Y2Au2MgSn (space group P3m1)
functional: r2SCAN
atomic volume: 23.6 A^3/atom